A neutral La vacancy in La2ZnO4 [Pnma] (site 4c at 0.11 0.25 0.59, La-rich) was studied in r2SCAN, where its defect formation enthalpy ΔH_f equals 12.5 eV.
Within r2SCAN, a V(Mg)^× center in C14 MgCo2 [P6_3/mmc] (Mg-rich) (remark: ends as Co on Mg's site beside a vacancy of Co) is found to have a defect formation enthalpy ΔH_f of 1.9 eV.
Within r2SCAN, a V(Ge)^× center in pyrite-type GeN2 (Ge-rich) is found to have a defect formation enthalpy ΔH_f of 6.4 eV.
A V(S)^× center in NaLa(SO4)2 [P-1] (2i site at (0.4, 0.8, 0.82), S-rich conditions) was studied in r2SCAN, where its defect formation enthalpy ΔH_f equals 8.6 eV.
Within r2SCAN, a V(Zr)^× center in Zr4Ni2N [Fd-3m] (Wyckoff position 16c at (0, 0, 0), Zr-rich limit) (remark: ends as Ni on Zr's site, 4.6 Å from a vacancy of Ni) is found to have a defect formation enthalpy ΔH_f of 2.8 eV.
A neutral La vacancy in La6Mg23P [Fm-3m] (La-rich) was studied in r2SCAN (remark: ends as Mg on La's site, 4.4 Å from a vacancy of Mg), where its defect formation enthalpy ΔH_f equals 2.4 eV.
Within r2SCAN, a V(Ti)^× center in Ti5Al2C3 MAX phase (Wyckoff position 6c at (0, 0, 0.28), Ti-rich limit) (remark: ends as Al on Ti's site beside a vacancy of Al) is found to have a defect formation enthalpy ΔH_f of 4.5 eV.
A V(Ge)^× center in wollastonite-type CaGeO3 (2i site at (0.45, 0.77, 0.09), Ge-rich conditions) was studied in r2SCAN, where its defect formation enthalpy ΔH_f equals 8.6 eV.
Within r2SCAN, a neutral Sn vacancy in HfMn6Sn6 [P6/mmm] (site 2d at 1/3 2/3 0.5, Sn-rich) is found to have a defect formation enthalpy ΔH_f of 1.6 eV.
A V(Zn)^× center in Pd5ZnSe [P4/mmm] (Zn-rich) was studied in r2SCAN (remark: ends as Pd on Zn's site beside a vacancy of Pd), where its defect formation enthalpy ΔH_f equals 2.8 eV.
Within r2SCAN, a V(N)^× center in Ba3CrN3 [P6_3/m] (N-rich) is found to have a defect formation enthalpy ΔH_f of 3.3 eV.
Within r2SCAN, a V(Gd)^× center in KNaGdTaO5 [P4/nmm] (Gd-rich) (remark: ends as K on Gd's site beside a vacancy of K) is found to have a defect formation enthalpy ΔH_f of 12.5 eV.
A V(Pt)^× center in Ni3PtSi4 [P2_1/m] (Pt-rich) was studied in r2SCAN (remark: ends as Ni on Pt's site, 4.4 Å from a vacancy of Ni), where its defect formation enthalpy ΔH_f equals 2.2 eV.
Within r2SCAN+rVV10, a neutral Bi vacancy in Bi4GeTe7 [P-3m1] (site 2d at 1/3 2/3 0.15, Bi-rich) (remark: ends as Ge on Bi's site, 4.5 Å from a vacancy of Ge) is found to have a defect formation enthalpy ΔH_f of 1.4 eV.
Within r2SCAN, a V(Si)^× center in BaSiB2Se6 [P1] (Si-rich) (remark: ends as another defect, in which one B atom has moved into the empty site) is found to have a defect formation enthalpy ΔH_f of 2.8 eV.
A Vac(O)^× center in tetragonal scheelite BiVO4 (O-rich) was studied in r2SCAN, where its defect formation enthalpy ΔH_f equals 3.9 eV.